samarium dihydride (Fm-3m, no. 225), (111) surface, 9.4 Å film; PBEsol; calculated electronic band gap 0.00 eV
InSbS4 (P2/m), sheet, 2 layers; r2SCAN+rVV10; CBM depth below vacuum 6.00 eV
intermetallic Co3NiAl4 (P4/mmm, no. 123), Mn dopant on a Co site (MnCo) (site 2 of 2), 1 in 12; PBEsol; density of states within about 0.4 eV of the Fermi energy 0.555 states/eV per atom; spin polarization P close to the Fermi level 1.80 %; max. atomic spin moment m_s 0.083 μ_B
lead tin sulfide (PbSnS2) (C2/m, no. 12), (010) surface, 12.3 Å film; HISS+SOC (remark: doubtful: the cells may differ in a second way, such as a distortion that only some of them made, so their differences needn't come from the stated change); ionization energy 4.99 eV